Simulation summary

Within r2SCAN, the (100) face of Al4 Ba2 Ga3 In1 (P-4m2) (terminated by BaInGaAl2 over BaGa2Al2) is found to have a WF of 3.6 eV.
The (101) surface of Mg4CuGa (I422) (ending in half a plane of Mg over Mg and Cu) was studied in r2SCAN, where its WF equals 3.7 eV.
Within r2SCAN, the (011) surface of CuSi2P3 (Imm2) (ending in P over Si) is found to have a WF of 4.4 eV.
The (10-10) face of Ag3 O1 (P-31m) (terminated by O over 2 Ag) was studied in r2SCAN, where its WF equals 5.0 eV.
Within r2SCAN, the (001) face of Al1 Pr1 Pt1 (Pnma) (terminated by Pr over Pt) is found to have a WF of 2.9 eV.
Within r2SCAN, the (100) face of Heusler Ni2TiGa (Fm-3m) (terminated by TiGa over 2 Ni) is found to have a WF of 4.0 eV.
The (100) face of La6 Ni6 P17 (I-43m) (terminated by 4 P over LaP2) was studied in r2SCAN, where its WF equals 4.7 eV.
The (110) face of perovskite Ti3AlC (terminated by half a layer of Ti over TiAlC) was studied in r2SCAN, where its WF equals 2.7 eV.